According to HSE06 ΔSCF on r²SCAN+rVV10 geometries, a surface F atom (bonded to 2 Hf, and to Zr of the adsorbate; 0.1 Å above the adsorbate-free surface's top heavy atom) beside intact adsorbed ZrCl4 on fluorinated monoclinic HfO2(001), with 7.6 bridging F per nm² (coverage 0.95 per nm²) (remark: its lab check passed, but had no case like this; one of several forms of this termination; the surface is metastable, as it has a lower form) has a F 1s binding energy (referenced to the vacuum level of the adsorbate-free surface, calibrated to one measured line) of 691.19 eV.
According to r²SCAN+rVV10, Na-doped wurtzite ZnO with 4.17% cation substitution and compensating O vacancies on 2.08% of O sites (zero stress, one Zn₄₆Na₂O₄₇ SQS supercell, best unconstrained minimum-energy path found for switching 48 f.u.) has a V‡ per cation site of 24.17 Å^3, a c/a ratio at the transition state of 1.601 and a calculated band gap (at the transition state) of 1.1 eV.
At the rev-vdW-DF2 level, the band of the symmetric Ru-C stretch of CH bonded to two C and Ru (one mode per cell) at the reacting site after the step RuCp2 → C10H9Ru* + H* (RuCp2 dissociates at a C-H bond of a ring) on Ru(0001), with a quarter layer of O in hcp hollows (2×2) (1.0 nm² cell) (remark: not checked against measurements; the product may have lower forms) shows an IIR per cell (E ⊥ surface) of 1.9 km/mol.
According to HSE06, interstitial H in amorphous In-Al-Zn-O with an In:Al:Zn atomic ratio of 3:1:2 (154-atom model no. 6) (remark: a learned potential made the glass; the activation energy is too high, to judge by measurements on In-Ga-Zn oxides) has an Em (long-range, from the deepest site), q = +1 of 1.11 eV.
According to ωB97X-D3(BJ), the gas-phase silylation Sc(Me-amd)3 + SiH4 → Sc(Me-amd)2(SiH3) + HMe-amd (HMe-amd: N,N'-dimethylacetamidine, Me-amd: N,N'-dimethylacetamidinate) has an entropy change from separated reactants to the transition state on the singlet potential energy surface at 298 K and 1 bar of -148.1 J/(mol K) and a zero-point energy correction to the activation enthalpy from separated reactants (singlet pathway) of 0.8 kJ/mol.
According to LAK on r²SCAN geometries, a Zn atom (bonded to 4 O; 3.72 Å from the defect) at an O vacancy with one H 3.7 Å away (charge -1; as H on metal; the missing O was bonded to 1 In and 2 Zn; the metals nearest to the vacant site are Zn at 1.7 Å, In at 1.8 Å, Zn at 1.8 Å, Zn at 3.0 Å and In at 3.4 Å) in amorphous In-Zn oxide (In:Zn = 2:1) (remark: such values missed their lab check; a learned potential made the glass; it may ionize in a larger cell; metals trap two of the electrons, and in HSE06 such forms are almost never as stable as charge +1) has a ⁶⁷Zn quadrupolar coupling constant C_Q of 20.5 MHz.
At the HSE06 on r²SCAN geometries level, C-substituted AlSb (F-43m, Sb-site dopant fraction 6.25%, dopant concentration 1.1×10²¹ cm⁻³) (ordered doping with neutral centers, lattice parameters constrained to undoped r2SCAN+rVV10 values, excluding spin-orbit coupling) (remark: not checked against measurements) shows an energy of the L-point electron valley measured from the conduction-band edge, without doping of 0.191 eV and an energy of the Γ valley above the CBM (undoped) of 0.524 eV.
At the r²SCAN+rVV10 level, the etch step SOCl2(g) → Cl (on 1 Ge) + SOCl (on 1 Ge and 1 O) (SOCl2 breaking its S-Cl bond) on clean (110) face of GeO₂ in the tetragonal rutile structure (1.07 nm² supercell) (remark: not checked against measurements; sensitive to the slab's thickness) shows an E_ads = E(surface + reactant) − E(surface) − E(reactant) of -1.10 eV and an energy of reaction (infinitely separated reactants to product) of -1.74 eV.
At the ωB97M-V/SMD//B3LYP-D4 level, the aqueous cleavage of the Si-Si bond of Si(NH2)3-SiH3 (a cluster model of silicon-rich nitride) by water (microsolvated by 3 additional waters, in pure water, associative channel) (remark: this method missed its lab check) shows a Gibbs free energy of the reactant complex relative to the separated reactants at 25 °C of 14.6 kJ/mol, a first transition-state free energy with respect to infinitely separated reactants (silicon–oxygen bond formation and hydrogen transfer, 25 °C) of 73.0 kJ/mol, a relative free energy ΔG of the adduct IM1 at 25 °C (separated reactants taken as zero) of -5.6 kJ/mol, a free energy of the second transition state (Si–Si bond breaking) with respect to the isolated reactants at 25 °C of 40.7 kJ/mol, a relative free energy of the bond-cleaved second intermediate bearing a new group on its center (25 °C, sum of isolated reactants set to zero) of 17.6 kJ/mol and a G_rel of the 3rd TS (H transfer, T = 25 °C, zero at separated reactants) of 27.1 kJ/mol.
According to RPBE, Zn at the Σ7 (321)[-111] symmetric tilt grain boundary in fcc Rh (1.23 solute atoms per nm²) (remark: the same calculation in r2SCAN missed its lab check) has an energy change on moving the solute from its most stable bulk Rh site to the most stable segregation site (negative if bound) of -0.14 eV.
At the harmonic transition-state theory on rev-vdW-DF2 level, the elementary step Ni(CO)₄* ⟶ Ni(CO)₃* + CO* on NiSi₂(111) (Si termination) precovered with 5.2 CO/nm² (1.15 nm² surface supercell) (remark: this method missed its lab check on clean surfaces' barriers; the surface itself rearranges; may be too fast, as any rise to the separated fragments isn't counted) shows a log10 of the forward rate constant in s⁻¹ at 200 °C of 6.8, a log10 of the forward rate constant in s⁻¹ at 300 °C of 7.6 and a log10 of the forward rate constant in s⁻¹ at 400 °C of 8.2.
At the HSE06 level, an interstitial H atom near the interface of a GeO₂ layer on Ge(110) (depth of 1.3 Å in amorphous GeO₂ from interface 2, 1 O neighbor(s) in charge state +1, 1 O neighbor(s) in charge state -1) (remark: one site in one model; one charge is only metastable; its rebonding leaves an atom further out short of a bond; the H stays a proton, with its electrons on the stack's own atoms; this method missed its lab check) shows an E(+1/0) − EV, with EV of Ge of 0.94 eV, an EC − Et (+1/0, Ge) of -0.27 eV, an ε(+1/0) − E_VBM, a-GeO₂ of 4.32 eV and a conduction band minimum of amorphous GeO₂ minus the (+1/0) charge transition level of 0.86 eV.